First-principles data

## VZn5Pt3 (space group Imm2)
HSE06 results
remark: doubtful: the cell and its end members may not have kept one structure
E_mix (ref. VZn8 and VPt8, both I4/mmm): -414.6 meV per atom

## VZn3Pt5 (space group Imm2)
MACE-MPA-0 (machine-learned potential) results
remark: doubtful: the cell and its end members may not have kept one structure
E_mix (ref. VZn8 and VPt8, both I4/mmm): -259.4 meV per atom